Computed values

Task: estimate the rev-vdW-DF2 result for the reaction of adsorbed SiH4 with adsorbed Cl to give adsorbed SiH3 and adsorbed HCl on Mo(110) pre-covered with 5.3 Cl atoms per nm² (supercell area of 1.12 nm²) (remark: not checked against measurements; the layer rearranges into a higher form than its reference, and a lower one may exist; it may split as it lands; an adsorbed state may be short-lived).
Answer: reaction energy (each species adsorbed separately) 1.38 eV

Q: What does RPBE on r²SCAN geometries give for one impact of a neutral 25 eV He atom on pristine Si(100) in the p(2×2) asymmetric-dimer structure (incident along the normal, on a line that passes 1.79 Å from Si at the top and 0.84 Å from Si 1.4 Å below the top, slab at 0 K, at the moment of the greatest force on the projectile) (remark: not checked against measurements; one trajectory, not a mean)?
A: The potential energy (relative to the slab at rest and the projectile far away) is 17.19 eV.

Q: What does RPBE//rev-vdW-DF2 give for the reaction Al(CH3)* → Al* + CH3* on Al-terminated Al3Ta(110) (remark: this method puts whole depositions too far uphill)?
A: The reaction energy (each species adsorbed separately) is -0.04 eV.

Task: estimate the RPBE on rescaled r²SCAN geometries result for PtAl (P2_13).
Answer: bulk density of states at the Fermi level 0.185 states/(eV atom)

Task: estimate the HSE06 on r²SCAN+rVV10 geometries result for (Gd, Ta) co-doped monoclinic HfO2 (P21/c) with 12.5% Gd and 12.5% Ta on the cation sites (zero stress, one Hf24Gd4Ta4O64 special quasirandom structure (SQS)) (remark: not checked against measurements; 4f levels left out).
Answer: calculated band gap (counting any defect levels) 5.03 eV

Task: estimate the r²SCAN + T-matrix and Boltzmann transport result for an As dopant on a P site (As_P) in 3C-GaP (neutral defects at 1e20 cm⁻³) (remark: this method missed its lab check).
Answer: mean phonon-defect scattering rate from the mass change alone (0.5 THz) 0.0037 ns⁻¹, mean phonon-defect scattering rate from the mass change alone (1 THz) 0.067 ns⁻¹, mean phonon-defect scattering rate from the mass change alone (1.5 THz) 0.45 ns⁻¹, mean phonon-defect scattering rate from the mass change alone (2 THz) 2.3 ns⁻¹ and mean phonon-defect scattering rate from the mass change alone (3 THz) 15 ns⁻¹

Q: What does HSE give for interstitial F neighboring a B dopant on a Si site (F_i–B_Si) in 4H-SiC (lowest-energy structure taken separately for each charge) (remark: the pair may not be bound; its two charges lie on unlike sites or axes; not checked against measurements)?
A: The transition level above valence band (0/-2) is 2.20 eV, the pressure coefficient of the transition level's height above the valence band (0/-2) is -2 meV/GPa and the pressure coefficient of the transition level's depth below the conduction band (0/-2) is 5 meV/GPa.

Q: What does r²SCAN+rVV10 give for the reaction N-H* + AlMe3 → N-AlMe2* + CH4 (first ligand exchange) on AlN(10-10) with adsorbed NH2 (one per top Al) and H (one per top N) (0.93 nm² supercell) (remark: this method missed its lab check on barriers; a higher saddle may lie on the way; other bonds change too)?
A: The activation barrier (from the adsorbed state) is 1.10 eV, the transition-state energy (relative to the separated reactants) is -0.37 eV and the reverse barrier (from the adsorbed products) is 0.84 eV.